periclase (magnesia), N_O-Ti_Mg complex, charge -1, spin 1, about C2 symmetry, nucleus: O with 6 Mg at 2.06 to 2.14 Å, 4.71 Å from the atom with the most spin, mean of 2 alike
functional: r2SCAN on HSE06 geometries
¹⁷O NQCC: 0.45 MHz
net spin within the atom's Voronoi cell: 0.002 electrons

GaN (wurtzite), Gd content 33.3% of cation sites, (0001)-oriented film at +1% epitaxial strain, biaxial, one Ga₃₂Gd₁₆N₄₈ special quasirandom structure, uniform switching through the hexagonal layered (h-BN-type) phase
functional: r2SCAN meta-GGA
remark: not checked against measurements
polarization reversal barrier: 311.0 meV per formula unit
E_reversed − E_initial (dopants fixed in place): 0.5 meV per formula unit

a single Au adatom on monolayer h-BN under 1.5% of biaxial tension
functional: GGA-PBEsol
remark: the same calculation in r2SCAN+rVV10 missed its lab check on barriers
lowest hopping diffusion barrier: 0.049 eV

bixbyite indium(III) oxide, C_O-F_O complex, charge 0, spin 1/2, about C1 symmetry, nucleus: In with 5 O at 2.15 to 2.33 Å and 1 C at 2.21 Å, 2.21 Å from the atom with the most spin
functional: r2SCAN on HSE06 geometries
remark: this charge is never the stable one
CQ(¹¹⁵In): -157 MHz
net spin within the atom's Voronoi cell: 0.013 electrons

wurtzite GaN (P63mc), B on Ga's site next to Mn on Ga's site, charge +1, C1 symmetry, local vibrational mode: the 4th highest of 10, mostly of atoms other than the defect's B, in a phonon gap
functional: r2SCAN meta-GGA
remark: its lab check passed, but had no case like this
harmonic frequency: 523 cm⁻¹

m-hafnia, Sr_Hf-Ti_Hf complex, charge -2, atom: Ti with 6 O at 1.77 to 2.19 Å, part of the defect
functional: PBEsol ΔSCF on r2SCAN geometries
remark: such values missed their lab check, which had only other elements
Ti 2p core-level shift with respect to Ti_Hf in the 0 charge state: -0.60 eV

fluorinated bixbyite Y₂O₃(111) slab with 3.1 bridge-site F atoms per nm² of surface, C atom (in C2H5S; bonded to 2 H, C and S) of reacted EtSH (split into C2H5S (on Y) and H (on O)), surface concentration Γ = 0.52 nm⁻²
functional: r2SCAN ΔSCF on r2SCAN+rVV10 geometries
remark: not checked against measurements; other products may be lower
C 1s CLS relative to C bonded to 2 H, C and S in gas-phase ethanethiol: -1.55 eV
initial-state part of the C 1s shift (relative to C bonded to 2 H, C and S in gaseous EtSH): -0.26 eV
final-state (screening) part of the C 1s shift (relative to C bonded to 2 H, C and S in gaseous EtSH): -1.29 eV

RhCl(CO)₂ on Si-terminated MnP-type RhSi(011) (cell axes b < a < c) pre-covered with 7.6 I/nm², slab area 1.58 × 10⁻¹⁴ cm² per cell
functional: rev-vdW-DF2
Rh–C bond length in the adsorbate: 1.85 angstrom
C–O bond length in the adsorbate: 1.15 angstrom
Rh–Cl bond length in the adsorbate: 2.34 angstrom

OH-terminated α-cristobalite SiO₂(101) with 4.9 single Si-OH groups per nm², band of the Mo-O stretch of O bonded to Mo and Si (mixed with the Si-O stretch of O bonded to Mo and Si; bend of OH bonded to Si; one mode per cell) at the reacting site before the step O-MoCl4* + BEt3 → O-MoEtCl3* + BEt2Cl (earlier: MoCl5 binds at O-H and loses Cl as HCl), computational cell 1.6 nm² in area
functional: r2SCAN+rVV10
mean bond length ⟨r⟩ of the stretching bonds: 1.791 angstrom
Cartesian harmonic force constant k coupling the two atoms along their bond: 28.7 eV/Å²
share of the assigned vibration in the band: 32 %

gaseous Mn(SiH3)(CO)4, name: tetracarbonyl(silyl)manganese
functional: B2GP-PLYP-D3(BJ)//ωB97X-D3(BJ)
remark: not checked against measurements
IE_v: 9.38 eV
adiabatic ionisation energy to the rearranged cation: 8.25 eV
adiabatic electron affinity (EA_a): 3.39 eV
VDE of the anion: 3.66 eV

a-InGaZnO (In:Ga:Zn = 10:1:1), O atom (bonded to 3 In and 1 Zn; 2.99 Å from the defect) at interstitial H (charge -1; as a hydroxyl; nearest metals In at 2.6 Å, In at 2.6 Å, In at 2.8 Å, In at 2.9 Å and Zn at 2.9 Å)
functional: r2SCAN meta-GGA
remark: such values missed their lab check; a learned potential made the glass; metals trap two of the electrons, and in HSE06 such forms are almost never as stable as charge +1; includes a lasting rearrangement of the glass
¹⁷O NMR quadrupolar coupling parameter C_Q: -2.56 MHz
asymmetry parameter of the nuclear quadrupole interaction: 0.63

Ga3AlP4 (P-43m), Au on Al's site, an ordered alloy
functional: r2SCAN with HSE06 band edges
remark: spin-orbit coupling matters here, and is left out; less sure for a partly filled d or f shell
(+/0) level relative to the valence band maximum: 0.31 eV
(+/0) level's depth below the conduction band minimum: 1.98 eV
(0/-) level relative to the valence band maximum: 0.86 eV
(0/-) level's depth below the conduction band minimum: 1.42 eV
(-/2-) level relative to the valence band maximum: 1.23 eV
(-/2-) level's depth below the conduction band minimum: 1.06 eV

fluorinated α-Al₂O₃ (0001) surface with an F coverage of 10.2 nm⁻², reaction Al(N2H4)* + N2H4(g) → Al(N2H4)2* at a top Al atom (originally bonded to 3 F and 3 O), 1.37 nm² cell of a rebuilt version of the surface
functional: r2SCAN+rVV10
remark: not checked against measurements; a state may be metastable; the surface has many rebuilt forms, and lower ones may exist
ΔE_rxn for the ligand-uptake step: -1.59 eV

amorphous In-Zn-O with In:Zn = 2:1, Zn atom (bonded to 4 O; 3.92 Å from the defect) at interstitial H (charge -1; as H on metal; nearest metals Zn at 1.7 Å, In at 2.1 Å, In at 2.2 Å, In at 3.0 Å and In at 3.0 Å)
functional: r2SCAN meta-GGA
remark: such values missed their lab check; a learned potential made the glass; usually not the lowest form at this charge
⁶⁷Zn C_Q: 22.4 MHz
asymmetry parameter of the nuclear quadrupole interaction: 0.77

hexagonal WC (tungsten carbide) (No. 187), vacancy-mediated migration of La, substitutional on the W site, paired with V_W
functional: r2SCAN meta-GGA
remark: this method missed its lab check; may not be converged with the cell's size
extrinsic diffusion activation energy (fixed vacancy concentration): 2.57 eV

bilayer of GaSe-type GaInS2 (S-Ga-In-S from the bottom) on PtSe2 in AbC CaaC stacking, stacking order: bottom → top, anions: uppercase, in-plane lattices: strained to match
functional: optB86b-vdW
remark: not checked against measurements
electrostatic potential offset between vacuum plateaus (top minus bottom): -281.3 mV

Cu-for-Si substitution at the CSL interface of tetragonal WSi₂(110) and WC-type TaN(0001) (Ta-terminated), Si replaced by a solute atom 1.4 Å from the interface, coverage one solute per 0.71 nm², 4 and 9 surface cells matched, relative rotation 0.2°, TaN strained 3.1% and 2.3%
functional: r2SCAN meta-GGA
remark: not checked against measurements; an idealized interface, with no sites tried inside the TaN
ΔE_seg from a substitutional site in bulk WSi₂ (negative = attractive): -0.32 eV

the reaction Mo(HN(CH3)2)(N(CH3)2)3N* → Mo(N(CH3)2)3N* + HN(CH3)2* on Mo/N-terminated β-Mo2N(001)
functional: r2SCAN+rVV10//rev-vdW-DF2
remark: this method puts whole depositions too far uphill
reaction energy with each species adsorbed separately: -1.40 eV

(100)-oriented anatase TiO₂/ZrO₂ superlattice, 2/2 superlattice, fully relaxed, space group P2/c, axes of the ideal anatase cell
functional: r2SCAN+rVV10
remark: not checked against measurements
P_ion (formal charges): 0.0 μC/cm²

a-Al₂O₃ on a-SiO₂, Al atom (bonded to 4 O at 1.71 to 1.86 Å; 2.8 Å from the defect's centre; 0.7 Å into the amorphous Al2O3 from the interface) at an O vacancy (charge +2; 0.5 Å into the amorphous Al2O3 from the interface) in a stack
functional: HSE06 ΔSCF
remark: atoms' shifts narrowly missed their lab check; one small model of the interface; includes a wider rearrangement of the stack; the frozen core made Al's shifts 12% off in test molecules
change in the same atom's Al 2p binding energy on introducing the defect: 1.28 eV

layered hexagonal GaN doped with 4.17 cat% Dy, held flat, zero external stress, random alloy modelled by one Ga₄₆Dy₂N₄₈ SQS
functional: r2SCAN+rVV10
remark: not checked against measurements
cell parameter a: 3.332 angstrom
c-axis length: 4.708 angstrom

hexagonal lanthana (No. 164), Zr_La-V_O complex, charge +2, spin 1/2, on the O site with 4 La at a mean 2.39 Å, about C3v symmetry, nucleus: O with 1 Zr at 2.14 Å and 3 La at 2.40 to 2.49 Å, 2.4 Å from the atom with the most spin, mean of 3 alike
functional: DD-PBE0 on HSE06 geometries
isotropic ¹⁷O hyperfine constant A_iso: -4.17 MHz
anisotropic ¹⁷O hyperfine coupling constant b (A∥ = a + 2b): -1.35 MHz
¹⁷O NQCC: -0.75 MHz
net spin within the atom's Voronoi cell: 0.042 electrons

the reaction Rh(CH2CHCH2)* → Rh* + CH2CHCH2* on Al/Rh-terminated RhAl(110) precovered with 3.0 Cl per nm², 1.01 nm² cell
functional: RPBE//rev-vdW-DF2
remark: the layer rearranges into a higher form than its reference, and a lower one may exist; DFT didn't follow the whole path
forward activation barrier from the adsorbed reactant: 1.23 eV

*IrF₆ + *B → *IrF₅ + *BF on Ir(100)
functional: harmonic transition-state theory on r2SCAN+rVV10//rev-vdW-DF2
remark: the same calculation in rev-vdW-DF2 missed its lab check on barriers
log10 of the forward rate coefficient in s⁻¹ per surface site at 200 °C, for unit coverages of the reactants: 4.5
log10 of the forward rate coefficient in s⁻¹ per surface site at 300 °C, for unit coverages of the reactants: 5.8
log10 of the forward rate coefficient in s⁻¹ per surface site at 400 °C, for unit coverages of the reactants: 6.7
log10 of the reverse reaction rate per site in s⁻¹ at unit coverages and 300 °C: -18.3

aqueous [Bi(HSO4)(H2O)7]²⁺, dodecahedral, singlet, ligand bound by 1 sulfuryl O, protonated at sulfuryl O; ligand, in any protonation state: sulfate
functional: B3LYP-D4/C-PCM with no outer waters
bond length from Bi to the sulfuryl O of the ligand: 2.483 angstrom
shortest bond distance between bismuth and an aqua ligand: 2.465 angstrom
longest Bi–OH2 bond length: 2.634 angstrom

c-silicon, Ga_Si-Crᵢ complex, charge 0, spin 5/2, about C3v symmetry, nucleus: Si with 4 Si at 2.35 to 2.42 Å and 1 Cr at 2.76 Å, 2.76 Å from the atom with the most spin, mean of 3 alike
functional: DD-PBE0 on HSE06 geometries
net spin within the atom's Voronoi cell: 0.063 electrons

bare anatase TiO2(101), Cl atom (in Cl2HSi; bonded to Si, and to Ti of the surface; one of 2 alike) of reacted SiHCl3 (split into Cl2HSi (on O and Ti) and Cl (on Ti)), coverage 0.86 per nm²
functional: r2SCAN ΔSCF on r2SCAN+rVV10 geometries
remark: not checked against measurements; other products may be lower
Cl 2p3/2 BE shift (reference: Cl attached to Si in SiHCl₃ vapor): -1.06 eV
ΔBE_initial(Cl 2p3/2) vs. Cl bonded to Si in SiHCl₃(g): 0.38 eV
electronic relaxation part of the chlorine 2p3/2 XPS shift, referenced to Cl attached to Si in SiHCl₃ vapour: -1.44 eV

zircon-type ZrSiO₄, N_O-V_O complex, charge +2, spin 1/2, about Cs symmetry, nucleus: Zr with 6 O at 2.01 to 2.22 Å and 1 N at 2.28 Å, 2.28 Å from the atom with the most spin
functional: PBEsol on HSE06 geometries
remark: the isotropic part lacks core polarization
⁹¹Zr anisotropic hyperfine coupling constant b (A∥ = a + 2b): 0.60 MHz

AlH(CH₃)₂* → AlH(CH₃)* + CH₃* over NiAl(110) terminated by Al and Ni, Cl precoverage 7.5 nm⁻², slab area 0.94 × 10⁻¹⁴ cm² per cell
functional: harmonic transition-state theory on rev-vdW-DF2
remark: this method missed its lab check on clean surfaces' barriers; the layer rearranges into a higher form than its reference, and a lower one may exist
lg(k_fwd/s⁻¹) at 200 °C: 8.6
lg(k_fwd/s⁻¹) at 300 °C: 9.3
lg(k_fwd/s⁻¹) at 400 °C: 9.7

β-Si₃N₄(0001) surface with 6.0 NH₂ and 6.0 NH groups per nm², C atom (in a molecule with no bond to the surface; bonded to 2 H, N and C; C-N 1.46 Å, C-C 1.53 Å; one of 5 alike) of intact adsorbed Ta(NtBu)(NEt2)3, surface concentration Γ = 0.67 nm⁻²
functional: r2SCAN on r2SCAN+rVV10 geometries
Bader effective charge of carbon in the ground state: 0.43 e
Bader charge of C with the core hole (hole charge included): -0.73 e
core-hole-induced increase in the adsorbate's Bader electron count (overestimates CT): 0.04
range (max − min) of C 1s shifts over like atoms in the initial-state approximation: 0.35 eV

rhombohedral Pb₂ZrTiO₆ (PZT 50/50) (No. 160), Rh_Ti defect, chemical potentials referenced to the elemental phases
functional: rev-vdW-DF2 with HSE06 band edges
remark: not checked against measurements
formation energy ΔEf with the Fermi level at the center of the bandgap: 7.11 eV
favored charge state for the Fermi level at the gap center: -1 e

aqueous [Ru(C2H4NO2)(OH)3(H2O)], octahedral, triplet, ligand bound by 1 amine N and 1 carboxyl O; ligand, in any protonation state: glycinate
functional: ωB97M-V/SMD//B3LYP-D4 with no outer waters
HOMO level: -9.787 eV
LUMO energy (may be a diffuse state): -1.080 eV
solvation energy ΔE_solv in implicit solvent: -175.9 kJ/mol
dipole magnitude: 11.51 D